Formula  Space group  Case  Method  Remark  Isotropic component of the ⁹¹Zr hyperfine tensor [MHz]
monoclinic ZrO₂  P2₁/c  strontium replacing zirconium, charge -1, spin 1/2, about C1 symmetry, nucleus: Zr with 7 O at 2.05 to 2.25 Å, 3.14 Å from the atom with the most spin  r2SCAN on HSE06 geometries  this charge is never the stable one; the isotropic part is numerically unsure by about 3 MHz; the isotropic part lacks core polarization; in a test radical the isotropic part was over 25% off the all-electron value  4.18
ordered Hf₀.₅Zr₀.₅O₂  Pc  aluminum replacing hafnium paired with tungsten replacing hafnium, polar orthorhombic phase, Hf and Zr in alternate (001) planes, charge -1, spin 1, about C1 symmetry, nucleus: Zr with 7 O at 2.09 to 2.29 Å, 3.38 Å from the atom with the most spin  DD-PBE0 on HSE06 geometries  hardly checked against measurements for such a metal; the isotropic part is numerically unsure by about 3 MHz; the isotropic part lacks core polarization  -6.52